Computed values

Ta4Pt (space group I4/m), neutral Ta-on-Pt antisite, 25-atom cell, Ta-rich; rVV10 (remark: doubtful: it includes the strain energy of another functional's geometry); E_form 0.07 eV
HfS2Cl2 (space group C2/m, No. 12), atomically thin sheet, 2 layers; rev-vdW-DF2; valence band maximum below the vacuum level 6.26 eV
CsScGeBr6(11-20) slab (space group P312, No. 149), 10.5 Å film; HSE06 hybrid DFT; calculated band gap E_g 3.89 eV
Fe2CoNi3 (space group Cmmm, No. 65), neutral Co-on-Ni antisite defect (next to 2 Co, 6 Fe and 4 Ni), 36-atom cell; DFT (PBEsol); average DOS within approximately ±0.4 eV of the Fermi level 0.844 states/eV per atom; near-E_F spin polarization -46.44 %; cell spin magnetic moment 54.16 μ_B; max. atomic spin moment m_s 2.699 μ_B
bismuth(III) sulfide (Bi2S3) (space group R-3c, No. 167), (0001) facet, 12.4 Å film; r2SCAN+D4; surface energy 0.42 J/m²
hexagonal GST-147, substitutional Se on the Ge site, 1 in 4; rVV10; calculated HOMO-LUMO gap 0.000 eV
Mg2Sc2MnS6, (110) film, about 10 Å thick (on the ordered crystal's own axes), with Te for the outermost S; r2SCAN meta-GGA; magnetic moment per atom 0.45 Bohr magnetons per atom
ordered Hf0.75Zr0.25STe (space group Pm, No. 6), atomically thin sheet, 1 layer; r2SCAN+D3(BJ); workfunction 5.00 eV
CsLiMgS2 (space group I-4m2, No. 119), neutral Cs vacancy, 25-atom cell; HSE06 hybrid DFT; calculated maximum gap around the Fermi energy 4.187 eV; calculated HOMO-LUMO gap 0.165 eV; cell spin magnetic moment 1 μ_B; max. atomic spin moment m_s 0.163 μ_B
CaYPt2 (space group P4/mmm, No. 123); DFT (PBEsol); Debye temperature from elastic constants 232.5 K
BaSr2Cu (space group R3m, No. 160), substitutional Sc on the Sr site (site 1 of 2), 1 in 14; DFT (PBEsol); average DOS within approximately ±0.4 eV of the Fermi level 1.100 states/eV per atom
Sc2Mo2B3 (space group P-1, No. 2); PET-OMAD-S (machine-learned potential); mean atomic volume 13.9 Å³/atom